Crystal, Space group, Method, Result
MgSc8S14H6Se2, C2, DFT-r2SCAN, average volume per atom 20.3 Å³/atom
Ru7RhGe12, P21212, DFT-r2SCAN, density ρ 9.16 g/cm3; signed distance to the hull of all other phases (positive above) 25 meV per atom; cohesive energy per atom 5.12 eV per atom; DOS(E_F) 0.38 per eV per atom
GeSiS3(120), P2_1/c, DFT-r2SCAN, E_surf 0.06 J m⁻²
Al2C, P6_3/mmc, "the study of doping limits (r²SCAN, against HSE06's band edges)", n-type doping limit below the conduction band minimum -1.23 eV; E_pin(p-type) − E_VBM -0.18 eV; minimum of the electron and hole doping limits -1.23 eV